[r²SCAN+rVV10//rev-vdW-DF2] F(ads) on Ru(0001) predosed with O to 13.8 atoms per nm², periodic surface cell of 1.02 square nanometres (remark: the same calculation in rev-vdW-DF2 missed its lab check on clean surfaces): adsorption energy ΔE_ads (exothermic negative) = -2.68 eV, ΔE_ads relative to the clean surface (positive = weaker adsorption) = 1.54 eV
[RPBE//rev-vdW-DF2] CO₂ on CO/Ir(111) at a precoverage of 3.9 CO/nm², periodic surface cell of 1.03 square nanometres (remark: the same calculation in rev-vdW-DF2 missed its lab check on clean surfaces): adsorption energy ΔE_ads (exothermic negative) = 0.15 eV, ΔE_ads relative to the clean surface (positive = weaker adsorption) = 0.05 eV